Computed values

Calculations on CdPb2S2F2 in P42/nmc, no. 137 with DFT (r2SCAN) yield a computed E_gap of 2.18 eV. With hybrid DFT (HSE06), we obtain for BeLa2SiO2 in P63/mmc, no. 194 a computed E_gap of 1.03 eV. Calculations on Ti2HfMg2CN4 in Immm, no. 71 with DFT (r2SCAN) yield a computed E_gap of 0.00 eV. With HSE06 with spin-orbit coupling, we obtain for Al3GaSb2As2 in P-4m2, no. 115 a computed E_gap of 0.97 eV. Calculations on wurtzite-derived SnCdN2 with hybrid DFT (HSE06) yield a computed E_gap of 0.86 eV. With DFT (r2SCAN), we obtain for CsThPd4Si2P2 in P4/mmm a computed E_gap of 0.00 eV. Calculations on Na2Si6O13 in C2/c, no. 15 with DFT (r2SCAN) yield a computed E_gap of 5.48 eV. With optB86b-vdW, we obtain for copper zinc selenide (CuZnSe2) in R3m, no. 160 a computed E_gap of 0.00 eV. Calculations on lithium niobium oxide (Li2Nb7O11) in P-3m1, no. 164 with DFT (r2SCAN) yield a computed E_gap of 0.00 eV. With r²SCAN+rVV10, we obtain for Cs2As6Te in Cm, no. 8 a computed E_gap of 1.45 eV. Calculations on InAl2P3 in Cc with hybrid DFT (HSE06) yield a computed E_gap of 2.32 eV. Calculations on Ba3B2O6 in R-3c, no. 167 with hybrid DFT (HSE06) yield a computed E_gap of 6.02 eV. Calculations on Nd2Te3O12 in P-3m1, no. 164 with hybrid DFT (HSE06) (remark: 4f levels left out) yield a computed E_gap of 4.22 eV. With hybrid DFT (HSE06), we obtain for In2Na2K8OS7 in P1, no. 1 a computed E_gap of 3.43 eV. With DFT (r2SCAN), we obtain for KPtGa6 intermetallic in P4/mmm, no. 123 a computed E_gap of 0.00 eV. Calculations on LiHg30CmSe8S24 in Cm, no. 8 with hybrid DFT (HSE06) yield a computed E_gap of 0.64 eV.